DFT results

crystal & case & method & remark & result \\
\hline
luzonite AlAs4Ga3 & O incorporated on the As sublattice, an ordered alloy & DD-RSH-CAM & this method missed its lab check & ε(1+/1-) − E_v 1.03 eV; E_c − ε(1+/1-) 0.87 eV \\
OH⁻-mediated Ta–O bond scission in the Ta2O5 model cluster TaO(OH)2-OTaO(OH)2 in water & 4 further explicit waters, etchant at 1 mol/L, hydrolysis & ωB97M-V/SMD//B3LYP-D4 & this method missed its lab check; the metal has fewer neighbors than in many solids, so may react far more easily than its film; the metal may hold too few waters; ωB97M-V's barriers on metals are below measured ones; forms with a further bridge, which can be much lower, were left out & Gibbs free energy barrier at 25 °C (largest rise from the reactants or any preceding minimum) 56.7 kJ/mol; log10 of the Eyring rate constant per bond (s⁻¹) at 25 °C and 1 M etchant 2.9 \\
Rh(acac)3(ads) → Rh(CH3C(O)CHC(CH2)O)(acac)2(ads) + H(ads) on Al-precovered Rh(111) (11.4 Al/nm²) & 1.57 nm² cell, acac: acetylacetonate & harmonic transition-state theory on rev-vdW-DF2 & this method missed its lab check on clean surfaces' barriers; the layer has a lower arrangement that the search missed; the surface itself rearranges; the search may have missed a lower arrangement of the layer; may be too fast, as any rise to the separated fragments isn't counted & log₁₀ of the surface reaction probability per collision from the gas phase at 300 °C 0.0 \\
Ga-Zn-O in the amorphous phase (Ga:Zn at. ratio 5:1) & O atom (bonded to 2 Ga and 1 Zn; 3.15 Å from the defect) at interstitial H (charge -1; as a hydroxyl; nearest metals Ga at 2.3 Å, Ga at 2.3 Å, Zn at 3.0 Å, Ga at 3.0 Å and Ga at 3.1 Å) & LAK on r²SCAN geometries & such values missed their lab check; a learned potential made the glass; the structure isn't a minimum in HSE06; metals trap two of the electrons & nuclear quadrupole coupling constant C_Q of ¹⁷O 4.86 MHz \\